Computed values

| crystal | symmetry | case | theory | remark | net magnetization [μB/atom] |
|---|---|---|---|---|---|
| FeCo2Ni | P4mm | cell parameters taken from FeCo2Pd | PBEsol | - | 1.70 |
| MnPdPtNi | Pmmm | - | LDA | - | 1.17 |
| Ta3Mn3Al2 | R3m | - | PBEsol | doubtful | 0.12 |
| CoZnO2 | P1 | - | HSE06 | - | 0.00 |
| Li3Fe3PdO8 | R-3m | - | LDA | - | 0.89 |
| BaLaVO4 | I4mm | - | r2SCAN | - | 0.00 |
| CeO | R3m | at p = 9 GPa | PBEsol | not the ground state | 0.00 |
| Y2FeAlO6 | Fm-3m | - | PBE | - | 0.10 |